When phosphorus at the tellurium position (site 2 of 2) in S2SeSn6Te3 (space group No. 12) (1 out of 9) is calculated with HSE06, the theoretical energy gap between occupied and unoccupied states is 0.000 eV.
When a neutral vacancy on the indium sublattice (4-fold site) in ordered Cd0.5Zn0.5In2O4 (space group No. 160) (cell size N_atoms = 28) is calculated with HSE06, the theoretical energy gap between occupied and unoccupied states is 0.000 eV, the net spin magnetization integrated over the cell is 3 Bohr magnetons and the highest spin magnetic moment among all atomic sites is 0.612 Bohr magnetons.
When SnGeSeTe (space group Cm) is calculated with PBEsol, the theoretical energy gap between occupied and unoccupied states is 0.126 eV.
When B substituting for C in HgCoC4N4S4 (space group I-4) (12.5% B) is calculated with r2SCAN50, the theoretical energy gap between occupied and unoccupied states is 4.789 eV, the net spin magnetization integrated over the cell is 7 Bohr magnetons and the highest spin magnetic moment among all atomic sites is 2.725 Bohr magnetons.
When a neutral vacancy on the zirconium sublattice in AgScSe4Zr (space group No. 74) (cell size N_atoms = 28) is calculated with PBEsol, the theoretical energy gap between occupied and unoccupied states is 0.000 eV.
We ran HSE06 on a neutral vacancy on the zinc sublattice (site 6 of 6) in S2Se3TeZn6 (space group No. 8) (cell size N_atoms = 36) (remark: doubtful: the run may have ended in a false, metastable or unconverged electronic or spin state) and found that its theoretical energy gap between occupied and unoccupied states is 0.000 eV.
We ran r2SCAN+rVV10 on zinc at the nickel position in Ni3Pb2S2 (space group No. 166) (1 out of 12) and found that its theoretical energy gap between occupied and unoccupied states is 0.000 eV.
When a neutral native cadmium interstitial in Cd2HgTe3 (space group No. 5) (cell size N_atoms = 24) is calculated with HSE12s, the theoretical energy gap between occupied and unoccupied states is 0.188 eV.
We ran HSE06 on a neutral vacancy on the palladium sublattice (4-fold site) in O6Pd3Zn (space group No. 65) (cell size N_atoms = 40) and found that its theoretical energy gap between occupied and unoccupied states is 0.557 eV, its net spin magnetization integrated over the cell is 2 Bohr magnetons and its highest spin magnetic moment among all atomic sites is 0.472 Bohr magnetons.
When Bi substituting for Te (site 2 of 4) in Hg8SeTe7 (space group P-42m) (1 in 14) is calculated with HSE06, the theoretical energy gap between occupied and unoccupied states is 0.000 eV.
When MgO3V (space group No. 63) is calculated with DD-PBE0, the theoretical energy gap between occupied and unoccupied states is 5.061 eV and the highest spin magnetic moment among all atomic sites is 0.794 Bohr magnetons.
When a neutral Te vacancy (site 1 of 4) in SnGe5Te6 (space group Pm) (24-atom cell) is calculated with PBEsol, the theoretical energy gap between occupied and unoccupied states is 0.000 eV.
When a neutral vacancy on the silicon sublattice (site 1 of 2) in ordered Ge0.6Si0.4 (space group No. 119) (cell size N_atoms = 30) is calculated with GFN1-xTB (tight binding), the theoretical energy gap between occupied and unoccupied states is 0.000 eV.
We ran DD-r2SCANH on mercury at the silver position in AgLiO4S (space group No. 82) (1 out of 5) and found that its theoretical energy gap between occupied and unoccupied states is 3.392 eV, its net spin magnetization integrated over the cell is 1 Bohr magnetons and its highest spin magnetic moment among all atomic sites is 0.518 Bohr magnetons.
When a neutral lead-on-sulfur antisite defect (site 1 of 2) in ordered PbS0.5Se0.125Te0.375 (space group No. 2) (cell size N_atoms = 32) is calculated with r2SCAN, the theoretical energy gap between occupied and unoccupied states is 0.000 eV.
When carbon at the nitrogen position (site 2 of 2) in B5N3P2 (space group No. 44) (1 out of 21) is calculated with PBEsol (remark: doubtful: the cell isn't fully relaxed), the theoretical energy gap between occupied and unoccupied states is 0.000 eV.
When Hf substituting for Lu in Sr2LuBiO6 (space group P21/c) (1 in 4) is calculated with HSE06, the theoretical energy gap between occupied and unoccupied states is 0.000 eV.
We ran optPBE-vdW on selenium at the indium position in InN (indium mononitride) (space group No. 216) (1 out of 16) and found that its theoretical energy gap between occupied and unoccupied states is 0.000 eV.
We ran RS-DDH on selenium at the iodine position (site 1 of 2) in CsI6Rb2Y (space group No. 146) (1 out of 18) and found that its theoretical energy gap between occupied and unoccupied states is 3.284 eV, its net spin magnetization integrated over the cell is 1 Bohr magnetons and its highest spin magnetic moment among all atomic sites is 0.571 Bohr magnetons.
When hydrogen at the oxygen position (site 4 of 4) in FFeNaO4S (space group No. 2) (1 out of 16) is calculated with HSE06, the theoretical energy gap between occupied and unoccupied states is 2.141 eV, the net spin magnetization integrated over the cell is 1 Bohr magnetons and the highest spin magnetic moment among all atomic sites is 3.543 Bohr magnetons.
When a neutral vacancy on the arsenic sublattice in AgAsNi2O6 (space group No. 146) (cell size N_atoms = 40) is calculated with PBEsol, the theoretical energy gap between occupied and unoccupied states is 0.000 eV.
We ran r2SCAN on ordered HgS0.25Te0.75 (space group No. 160) and found that its theoretical energy gap between occupied and unoccupied states is 0.000 eV.
We ran HSE06+D3(BJ) on a neutral native fluorine interstitial in F2O6P2Zr (space group No. 147) (cell size N_atoms = 33) and found that its theoretical energy gap between occupied and unoccupied states is 0.288 eV and its highest spin magnetic moment among all atomic sites is 0.149 Bohr magnetons.
When FeSeO4 (ferrous selenate) (space group No. 31) is calculated with GW (G₀W₀@HSE06) (remark: not the ground state), the theoretical energy gap between occupied and unoccupied states is 3.279 eV.
We ran HSE06 on lutetium at the tin position in Cu3Au-type Pd3Sn (Lu doping level: 12.5%) and found that its theoretical energy gap between occupied and unoccupied states is 0.000 eV.
When CuMoO4 (space group Cmcm) is calculated with HISS, the theoretical energy gap between occupied and unoccupied states is 4.432 eV and the highest spin magnetic moment among all atomic sites is 0.817 Bohr magnetons.
We ran optB88-vdW on silver at the mercury position in ordered Mg0.25Hg0.75Te (space group No. 215) (1 out of 12) and found that its theoretical energy gap between occupied and unoccupied states is 0.000 eV.
When iodine at the tellurium position (site 3 of 5) in ordered Sb2Se0.5Te2.5 (space group No. 8) (1 out of 15) is calculated with r2SCAN+D3(BJ), the theoretical energy gap between occupied and unoccupied states is 0.000 eV.
We ran RS-DDH on a neutral vacancy on the arsenic sublattice (site 2 of 5) in ordered In0.2Ga0.2Al0.6As (space group No. 8) (cell size N_atoms = 30) and found that its theoretical energy gap between occupied and unoccupied states is 0.000 eV.
We ran HSE06 on ordered WSSe0.5Te0.5 (space group No. 156) and found that its theoretical energy gap between occupied and unoccupied states is 0.134 eV.
When In substituting for Fe in ε-FeSi (space group P213) (1 in 16) is calculated with LDA (remark: doubtful: the moment doesn't fit the electron count, so bands are partly filled on this k-mesh), the theoretical energy gap between occupied and unoccupied states is 0.000 eV.
When Li substituting for Ge (site 1 of 2) in Ge (space group P43212) (1 in 48) is calculated with r2SCAN, the theoretical energy gap between occupied and unoccupied states is 0.000 eV.